formula & space group & case & theory & remark & result \\
\hline
alpha-Al$_{2}$O$_{3}$ & #167 & Hf–N complex (Hf$_\text{Al}$–N$_\text{O}$), most stable geometry for each charge state & HSE06 hybrid DFT & not checked against measurements & lowest principal value of the elastic dipole (positive if it expands the crystal) (charge 0) 16.9 eV; middle principal value of the elastic dipole (positive if it expands the crystal) (charge 0) 20.6 eV; highest principal value of the elastic dipole (positive if it expands the crystal) (charge 0) 22.2 eV \\
amorphous In-Ga oxide (In:Ga = 1:5) & - & O atom (bonded to 3 Ga at 1.86 to 1.93 Å), defect-free, quenched sample 6 & r2SCAN with semicore states & such values missed their lab check; a learned potential made the glass & quadrupole coupling C_Q of ¹⁷O 5.66 MHz \\
CeO$_{2}$ & #225 & cubic fluorite phase, [100] tensile loading, zero lateral and shear stresses & r2SCAN meta-GGA & run without spin, though a magnetic state lies lower at the highest stress; past the first instability in r2SCAN & volume change (at 37.5% tensile strain) 28.6 %; volume change (at 40% tensile strain) 31.4 %; volume change (at 42.5% tensile strain) 34.1 %; volume change (at 45% tensile strain) 36.9 %; volume change (at 47.5% tensile strain) 39.8 %; volume change (at 50% tensile strain) 42.9 % \\
the reaction TiCl4(g) + 8 SiH3Cl(g) → TiSi2(s) + 6 SiH2Cl2(g) + 6 H2(g) & - & - & RPBE//rev-vdW-DF2 & this method missed its lab check, putting depositions too far uphill & electronic reaction energy 0.01 eV; reaction free energy with each gas at 1 bar (200 °C) -1.42 eV; reaction free energy with each gas at 1 bar (300 °C) -1.69 eV; reaction free energy with each gas at 1 bar (400 °C) -1.97 eV \\
Hf$_{0.5}$Zr$_{0.5}$O$_{2}$ (polar orthorhombic, No. 29) doped with Al on 6.25% of cation sites and H on 3.12% of anion sites & - & σ = 0, one Hf$_{15}$Zr$_{15}$Al$_{2}$O$_{62}$H$_{2}$ SQS supercell, coherent polarization reversal with polar/spacer layer exchange & DFT (PBEsol) & not checked against measurements; the saddle didn't fully converge & switching barrier 49.7 meV per formula unit \\
non-crystalline In–Ga–Zn oxide with [In]:[Ga]:[Zn] = 2:3:1 & - & 102 O atoms, undefected host, quenched structure no. 3 & r2SCAN with semicore states & such values missed their lab check; a learned potential made the glass & mean size of the quadrupole coupling C_Q of ¹⁷O (over all) 3.93 MHz; mean size of the quadrupole coupling C_Q of ¹⁷O (over the 62 bonded to 3 metals) 4.79 MHz; mean size of the quadrupole coupling C_Q of ¹⁷O (over the 39 bonded to 4 metals) 2.60 MHz \\
MoOCl$_{4}$* dissociation into MoCl$_{4}$* and O* on Si-terminated Mo$_{3}$Si(110) with 14.8 preadsorbed H atoms per nm² & - & in-plane cell area 1.35 nm² & harmonic transition-state theory on r2SCAN+rVV10//rev-vdW-DF2 & the same calculation in rev-vdW-DF2 missed its lab check on clean surfaces' barriers; the saddle has no imaginary mode on a rigid slab; the layer rearranges into a higher form than its reference, and a lower one may exist; any barrier to entering the layer is left out; the saddle is mainly another motion than the bond's breaking; may be too fast, as any rise to the separated fragments isn't counted & log10 of the reaction probability per collision from the gas (300 °C, if the layer doesn't block it) 0.0 \\
adsorbate-free GaN(10$\bar{1}$0) & - & ordered monolayer of the phosphonic acid C12H27O3P (R-PO(OH)2 → RPO3H* + H*, R = dodecyl, H* on a surface anion), areal density 4.06 nm⁻², 2-molecule supercell & rev-vdW-DF2 & protons moved, so the layer isn't quite the equation's product & number of gauche bonds in the tails 0 per cell; mean number of bonds to the surface 1.5 per molecule; mean bond length from the molecule's O to the surface's Ga 1.86 Å \\
(101) surface of α-cristobalite SiO$_{2}$ with 4.9 Q³ silanols/nm² & - & band of the O-H stretch of OH bonded to Hf (the 3rd highest in wavenumber of 3 such; one mode per cell) at the reacting site after the step O-Hf(C5H5)(OH)2* + H2O → O-Hf(OH)3* + CpH (earlier: HfCp(NMe2)3 binds at O-H and loses NMe2 as HNMe2, then H2O replaces the grafted group's NMe2 with OH, releasing HNMe2 (twice)), in-plane cell area of 1.6 nm² & r2SCAN+rVV10 & not checked against measurements; the product may have lower forms & infrared intensity (per cell, field normal to the surface) 14 km/mol \\
interstitial O near the interface of amorphous Al2O3 on amorphous SiO2 & - & 4.7 Å into the amorphous Al2O3 from interface 1, bonded to 2 Al + 1 O at charge +1, bonded to 3 Al at charge -2 & HISS & one site in one model; shallow levels aren't counted; includes a wider rearrangement of the stack; the defect moves or rebonds away from this site; its depth differs with its charge & stable charge with the Fermi level at the VBM of amorphous Al2O3 1 e; stable charge with the Fermi level at the CBM of amorphous Al2O3 -2 e \\
W adatom on Mo(211) & - & - & transition-state theory on RPBE with r2SCAN+rVV10's prefactor & the same calculation in r2SCAN+rVV10 missed its lab check on barriers; the adatom is metastable, as it's lower once it enters or rearranges the surface; the prefactor is assumed, and may be tenfold off & rate per path of exchange with a surface atom (25 °C) 2.8e-07 s⁻¹; rate per path of exchange with a surface atom (100 °C) 0.0017 s⁻¹; rate per path of exchange with a surface atom (250 °C) 36 s⁻¹; rate per path of exchange with a surface atom (400 °C) 8900 s⁻¹ \\
amorphous InGaZnO$_{4}$ surface with 6.9 OH groups per nm² & - & band of the bend of OH bonded to Ga (the higher in wavenumber of 2 such; one mode per cell) at the reacting site before the step O-H* + MoO2Cl2 → O-MoO2Cl* + HCl, in-plane cell area of 1.2 nm² & DFT (PBEsol) & not checked against measurements; one small patch, and a learned potential made the glass; rough, from few k-points & infrared intensity (per cell, summed over both in-plane directions) 94 km/mol \\
CZr & #225 & Ir-for-Zr substitution (Ir$_\text{Zr}$) & optB86b-vdW on r2SCAN geometries & not checked against measurements & solution energy (against bulk Ir and bulk Zr) 4.50 eV \\
the reaction Sc(acac)3* → Sc(CH3C(O)CHC(CH2)O)(acac)2* + H* on Al/Sc-terminated Al3Sc(111) precovered with 6.9 H per nm² & - & 2.03 nm² cell, acac: acetylacetonate & harmonic transition-state theory on r2SCAN+rVV10//rev-vdW-DF2 & the same calculation in rev-vdW-DF2 missed its lab check on clean surfaces' barriers; the search may have missed a lower arrangement of the layer; any barrier to entering the layer is left out; may be too fast, as any rise to the separated fragments isn't counted & log10 of the reaction probability per collision from the gas (300 °C, if the layer doesn't block it) 0.0 \\
Al$_{7}$BN$_{8}$ & #8 & Sc-for-Al substitution (Sc$_\text{Al}$), ordered alloy, Wyckoff position 4b, coordinated by 4 N at an average distance of 1.90 Å & DD-RSH-CAM & less sure for a partly filled d or f shell & transition level above valence band (+2/0) 1.32 eV; transition level below conduction band (+2/0) 4.58 eV; transition level above valence band (0/-1) 5.03 eV; transition level below conduction band (0/-1) 0.86 eV \\
amorphous gallium-zinc oxide (2:1 Ga:Zn) & - & O vacancy holding two H (charge 0) & r2SCAN meta-GGA & not checked against measurements; a learned potential made the glass; with the core hole its sign may differ & initial-state O 1s binding-energy shift (averaged over the O within 4 Å of the defect, relative to the same atoms without it, mean over 8 sites) 0.03 eV; initial-state O 1s binding-energy shift (averaged over the O within 4 Å of the defect, relative to the same atoms without it, lowest of 8 sites) -0.10 eV; initial-state O 1s binding-energy shift (averaged over the O within 4 Å of the defect, relative to the same atoms without it, highest of 8 sites) 0.28 eV; scatter (1σ) of the initial-state O 1s binding-energy shift (among 8 sites, each averaged over the O within 4 Å of the defect, relative to the same atoms without it) 0.12 eV \\